Simulation summary

formula & system & theory & remark & result \\
\hline
reaction in water of the OH⁻ anion with the silicon nitride model compound Si(OH)₃-NHSiH₃ to break the Si–N bond & microsolvated by 6 extra waters, 1 mol/L etchant, associative route & ωB97M-V/SMD//B3LYP-D4 & this method missed its lab check; ωB97M-V's Si-N barriers are far below those from measured etch rates & gas-phase electronic contribution to ΔG‡ at 25 °C 39.7 kJ mol⁻¹; continuum solvation term of the activation Gibbs energy ΔG‡ at 25 °C 21.8 kJ mol⁻¹; ΔZPE term of the free-energy barrier ΔG‡ at 25 °C -5.3 kJ mol⁻¹; thermal enthalpy contribution to ΔG‡ at 25 °C -5.0 kJ mol⁻¹; entropy correction (-TΔS) to the Gibbs activation energy at 25 °C 12.3 kJ mol⁻¹ \\
the aqueous oxidation of the Si-Si bond of SiH(SiH3)(OH)-SiH3 (a cluster model of silicon) by H2O2 with HF & 3 further explicit waters, etchant at 1 mol/L, its parts already together, one-step oxidation & ωB97M-V/SMD//B3LYP-D4 & this method missed its lab check & gas-phase electronic contribution to ΔG‡ at 25 °C 22.8 kJ mol⁻¹; continuum solvation term of the activation Gibbs energy ΔG‡ at 25 °C 20.3 kJ mol⁻¹; ΔZPE term of the free-energy barrier ΔG‡ at 25 °C 1.4 kJ mol⁻¹; thermal enthalpy contribution to ΔG‡ at 25 °C -0.7 kJ mol⁻¹; entropy correction (-TΔS) to the Gibbs activation energy at 25 °C 54.3 kJ mol⁻¹ \\
Ga–P bond cleavage in Ga(OH)₂(H₂O)-PH₂ (a cluster model of GaP) by H₃PO₄ in aqueous solution & 2 extra explicit H2O, [etchant] = 1 M, incoming ligand coordinates to the metal first & ωB97M-V/SMD//B3LYP-D4 & this method missed its lab check; the metal has fewer neighbors than in many solids, so may react far more easily than its film; the metal may hold too few waters; ωB97M-V's barriers on metals are below measured ones & gas-phase electronic contribution to ΔG‡ at 25 °C 98.6 kJ mol⁻¹; continuum solvation term of the activation Gibbs energy ΔG‡ at 25 °C -20.3 kJ mol⁻¹; ΔZPE term of the free-energy barrier ΔG‡ at 25 °C -13.7 kJ mol⁻¹; thermal enthalpy contribution to ΔG‡ at 25 °C -2.0 kJ mol⁻¹; entropy correction (-TΔS) to the Gibbs activation energy at 25 °C 4.1 kJ mol⁻¹ \\
aqueous oxidation of the Si-Si bond of SiH2-SiH2 in the ring SiH2(SiH2)5 (a cluster model of amorphous silicon) by H2O2 & 1 M etchant, +3 explicit H2O, multi-step oxidation & ωB97M-V/SMD//B3LYP-D4 & this method missed its lab check & gas-phase electronic contribution to ΔG‡ at 25 °C 76.4 kJ mol⁻¹; continuum solvation term of the activation Gibbs energy ΔG‡ at 25 °C 3.7 kJ mol⁻¹; ΔZPE term of the free-energy barrier ΔG‡ at 25 °C -3.4 kJ mol⁻¹; thermal enthalpy contribution to ΔG‡ at 25 °C 0.6 kJ mol⁻¹; entropy correction (-TΔS) to the Gibbs activation energy at 25 °C 51.5 kJ mol⁻¹ \\
the aqueous cleavage of the Si-C bond of SiF3-C6H5 (a cluster model of a low-k film, as made or after a plasma) by HF & 3 further explicit waters, etchant at 1 mol/L, associative path & ωB97M-V/SMD//B3LYP-D4 & this method missed its lab check & gas-phase electronic contribution to ΔG‡ at 25 °C 84.9 kJ mol⁻¹; continuum solvation term of the activation Gibbs energy ΔG‡ at 25 °C -25.2 kJ mol⁻¹; ΔZPE term of the free-energy barrier ΔG‡ at 25 °C -2.2 kJ mol⁻¹; thermal enthalpy contribution to ΔG‡ at 25 °C 0.2 kJ mol⁻¹; entropy correction (-TΔS) to the Gibbs activation energy at 25 °C 53.4 kJ mol⁻¹ \\
Y–O bond cleavage in YF₂(H₂O)-OY(OH)₂(H₂O) (a cluster model of Y₂O₃) by HCl in aqueous solution & 3 additional explicit water molecules, 1 M preassociated etchant, incoming ligand binds to the metal first & ωB97M-V/SMD//B3LYP-D4 & this method missed its lab check; the metal has fewer neighbors than in many solids, so may react far more easily than its film; the metal may hold too few waters; ωB97M-V's barriers on metals are below measured ones; forms with a further bridge, which can be much lower, were left out & gas-phase electronic contribution to ΔG‡ at 25 °C 52.3 kJ mol⁻¹; ΔZPE term of the free-energy barrier ΔG‡ at 25 °C -2.5 kJ mol⁻¹; entropy correction (-TΔS) to the Gibbs activation energy at 25 °C 7.9 kJ mol⁻¹ \\
the aqueous cleavage of the V-O bond of VO(OH)2-OVO(OH)2 (a cluster model of V2O5) by HF with H3O⁺ & 3 further explicit waters, etchant at 1 mol/L, its parts already together, a path on which the metal first binds the new group & ωB97M-V/SMD//B3LYP-D4 & this method missed its lab check; the metal has fewer neighbors than in many solids, so may react far more easily than its film; the metal may hold too few waters; ωB97M-V's barriers on metals are below measured ones; forms with a further bridge, which can be much lower, were left out & gas-phase electronic contribution to ΔG‡ at 25 °C -84.4 kJ mol⁻¹; continuum solvation term of the activation Gibbs energy ΔG‡ at 25 °C 55.3 kJ mol⁻¹; ΔZPE term of the free-energy barrier ΔG‡ at 25 °C 11.4 kJ mol⁻¹; thermal enthalpy contribution to ΔG‡ at 25 °C -2.3 kJ mol⁻¹ \\
the aqueous cleavage of the Zr-O bond of Zr(OSiH3)2(OH)-OSiH3 (a cluster model of a silicate of Zr) by acid hydrolysis with H3O⁺ & 3 further explicit waters, etchant at 1 mol/L, hydrolysis & ωB97M-V/SMD//B3LYP-D4 & this method missed its lab check; the metal has fewer neighbors than in many solids, so may react far more easily than its film; the metal may hold too few waters; ωB97M-V's barriers on metals are below measured ones; forms with a further bridge, which can be much lower, were left out & gas-phase electronic contribution to ΔG‡ at 25 °C 62.5 kJ mol⁻¹; continuum solvation term of the activation Gibbs energy ΔG‡ at 25 °C -7.6 kJ mol⁻¹; ΔZPE term of the free-energy barrier ΔG‡ at 25 °C -8.6 kJ mol⁻¹; thermal enthalpy contribution to ΔG‡ at 25 °C 0.7 kJ mol⁻¹; entropy correction (-TΔS) to the Gibbs activation energy at 25 °C -0.6 kJ mol⁻¹ \\
Si–H cleavage of SiH₂(OH)-H by F⁻ (in water) & microsolvated by 3 extra waters, 1 mol/L etchant, associative route & ωB97M-V/SMD//B3LYP-D4 & this method missed its lab check & gas-phase electronic contribution to ΔG‡ at 25 °C 1.4 kJ mol⁻¹; continuum solvation term of the activation Gibbs energy ΔG‡ at 25 °C 36.2 kJ mol⁻¹; ΔZPE term of the free-energy barrier ΔG‡ at 25 °C -1.8 kJ mol⁻¹; thermal enthalpy contribution to ΔG‡ at 25 °C -2.9 kJ mol⁻¹; entropy correction (-TΔS) to the Gibbs activation energy at 25 °C 52.6 kJ mol⁻¹ \\
Si-Si bond oxidation by CH3CO3H with HF in aqueous solution, SiH₂F-SiH₃ cluster model of silicon & stepwise oxidation mechanism, with 3 additional explicit waters, etchant as a preformed complex at 1 M & ωB97M-V/SMD//B3LYP-D4 & this method missed its lab check & gas-phase electronic contribution to ΔG‡ at 25 °C 56.4 kJ mol⁻¹; continuum solvation term of the activation Gibbs energy ΔG‡ at 25 °C -27.1 kJ mol⁻¹; ΔZPE term of the free-energy barrier ΔG‡ at 25 °C 0.0 kJ mol⁻¹; thermal enthalpy contribution to ΔG‡ at 25 °C 0.3 kJ mol⁻¹; entropy correction (-TΔS) to the Gibbs activation energy at 25 °C 49.1 kJ mol⁻¹ \\
the aqueous cleavage of the Ge-Si bond of GeH(SiH3)(OH)-SiH3 (a cluster model of SiGe) by acid hydrolysis with H3O⁺ & 3 further explicit waters, etchant at 1 mol/L, direct path with no adduct & ωB97M-V/SMD//B3LYP-D4 & this method missed its lab check; a structure keeps a stray imaginary mode; probably too high, as the hydronium must stay beside the bond; ωB97M-V's barriers for Ge and SiGe are far above those from measured etch rates & gas-phase electronic contribution to ΔG‡ at 25 °C 163.2 kJ mol⁻¹; continuum solvation term of the activation Gibbs energy ΔG‡ at 25 °C -27.6 kJ mol⁻¹; ΔZPE term of the free-energy barrier ΔG‡ at 25 °C -5.0 kJ mol⁻¹; thermal enthalpy contribution to ΔG‡ at 25 °C -2.1 kJ mol⁻¹; entropy correction (-TΔS) to the Gibbs activation energy at 25 °C 56.1 kJ mol⁻¹ \\
the aqueous cleavage of the Si-H bond of Si(OH)3-H by acid hydrolysis with H3O⁺ & 3 further explicit waters, etchant at 1 mol/L, associative path & ωB97M-V/SMD//B3LYP-D4 & this method missed its lab check; probably too high, as the hydronium must stay beside the bond & gas-phase electronic contribution to ΔG‡ at 25 °C 37.0 kJ mol⁻¹; continuum solvation term of the activation Gibbs energy ΔG‡ at 25 °C 26.3 kJ mol⁻¹; ΔZPE term of the free-energy barrier ΔG‡ at 25 °C 3.9 kJ mol⁻¹; thermal enthalpy contribution to ΔG‡ at 25 °C -3.8 kJ mol⁻¹; entropy correction (-TΔS) to the Gibbs activation energy at 25 °C 57.6 kJ mol⁻¹ \\